Computed values

a free-standing (111) film of 5 cation layers cut from cubic (fluorite, Fm-3m) CeO2, with 2 × (O added as a peroxide) on each face per 51 Å² cell
functional: r²SCAN+rVV10
remark: not checked against measurements
⟨dM–O⟩ for surface μ_3-O: 2.28 Å
average Bader charge of surface O_3c: -1.15 e
⟨dM–O⟩ for surface μ_4-O: 2.35 Å
average Bader charge of surface O_4c: -1.19 e
mean bond length of peroxide-type O with 2 cation bonds at the surface: 2.45 Å
mean Bader charge on surface peroxide O with 2 cation neighbors: -0.52 e

free-standing (101) slab of polar orthorhombic (Pca21) Hf0.5Zr0.5O2 with 8 cation layers, polar axis along c, alternating Hf/Zr layers, 1 extra O per 37 Å² on each face, bound as peroxide
functional: r²SCAN+rVV10
remark: not checked against measurements; it may have no barrier to the lower form; only metastable
⟨M–O⟩ bond length of 3-coordinated O at the negative polar (P⁻) termination: 2.11 Å
mean Bader charge qB of oxygen with 3 cation neighbours at the negatively polarised face: -1.30 e
mean bond length of peroxide O bound to 1 cation (at the polarization's negative face): 2.00 Å
mean Bader charge of peroxide O bound to 1 cation (at the polarization's negative face): -0.62 e